H-covered Ge(001)-2×1, reaction Si2H6(g) + H* → Si2H5* + H2(g) (exchange with a surface group; the molecule's Si atom gives one of its own H atoms to the leaving group, and takes the surface's) at a surface Sn atom next to Ge, 2.56 nm² cell; r2SCAN+rVV10; R(Si-Sn) in the transition-state geometry, new bond 3.88 Å; R(Si-H) in the transition-state geometry, new bond 2.69 Å; transition-state interatomic distance of the H–H bond made in the reaction 1.10 Å; R(Si-H) in the transition-state geometry, shorter of the two bonds broken 1.55 Å; transition-state interatomic distance of the Si–H bond broken in the reaction, larger of two values 1.64 Å; R(Sn-H) in the transition-state geometry, bond broken 1.73 Å